Simulation summary

At the r2SCAN level, CaPbF6 (R-3, No. 148) (remark: doubtful: two programs disagree under PBEsol) shows a wavenumber of the lowest-lying optical phonon at the Brillouin zone centre (negative if imaginary) of 91.01 cm⁻¹. According to LDA, CaCu2Sn2 (C2/m, No. 12) (-1% strain applied along the [001] axis) has a computed band-gap energy of 0.00 eV. According to PBEsol, CaBe2PAs (I4mm, No. 107) has a computed band-gap energy of 0.48 eV. At the r2SCAN level, rock-salt InN (Fm-3m) shows an a of 4.662 angstrom, a D_calc of 8.444 g/cm³, a nearest-neighbor distance averaged over all atoms of 2.331 angstrom and a mean separation ⟨d⟩ between indium and its 6 closest neighbors of 2.331 angstrom. Experimentally, InN (wurtzite, P63mc) has a density of 6.78 g/cm³. At the PBEsol level, AgAl7 (P4/mmm, No. 123) (remark: without LO-TO splitting) shows an ω_max(Γ) of 310 cm⁻¹. According to PET-OMat-S (machine-learned potential), MnPt2Ni9 (P-3m1, No. 164) has a mean atomic volume of 11.9 Å³/atom. According to PET-OMat-S (machine-learned potential), Sc2HfAg (P4/mmm, No. 123) has a wavenumber of the lowest-lying optical phonon at the Brillouin zone centre (negative if imaginary) of 84.89 cm⁻¹. At the PBEsol0 level, rhombohedral BiFeO3 (R3c) (-3% biaxial strain in the (0001) plane, other dimensions held) shows a wavenumber of the lowest-lying optical phonon at the Brillouin zone centre (negative if imaginary) of 96.57 cm⁻¹. According to r²SCAN-L, ZrTi2Se6 (P-3m1, No. 164) has a D(E) averaged from about 0.2 eV below to about 0.2 eV above EF of 0.180 states/eV per atom. At the r²SCAN+rVV10 level, FeF4 (Cmmm, No. 65) (remark: not the ground state; doubtful: the result may have an error that comes from the set-up or the analysis) shows a highest spin moment of any atom of 3.190 Bohr magnetons. According to PBEsol, Ag3Sn (P6_3/mmc, No. 194) has a ρ(300 K) of 9.3 μΩ cm. When Ag3Sn (Cu3Ti type (oP8), Pmmn) is measured, the resistivity is 12.5 μΩ cm. According to r2SCAN, IrB2 (Pmmn) has a D(E) averaged from about 0.2 eV below to about 0.2 eV above EF of 0.255 states/eV per atom, an isotropically averaged Drude plasma energy of 5.526 eV and a bulk resistivity × MFP, directional mean of 11.20 10⁻¹⁶ Ω m². At the PET-OMat-S (machine-learned potential) level, Hf2FeCoAl8 (I4/mmm, No. 139) shows a mean atomic volume of 15.4 Å³/atom. According to vdW-DF3-opt2, NaCl-type InSe (under biaxial strain of +0.75% in the (001) plane) (remark: doubtful: the k-mesh, or the interpolation on it, may be too coarse) has an elastic strain energy of 0.938 meV per atom and an average in-plane stress (tensile positive) of 0.671 GPa. At the PET-OMAD-S (machine-learned potential) level, MgBeGe2P4 (I-4, No. 82) shows an E_f of -0.24 eV atom⁻¹. At the r²SCAN+rVV10 level, Ca2MnO3 (Immm, No. 71) shows a mean atomic volume of 12.5 Å³/atom.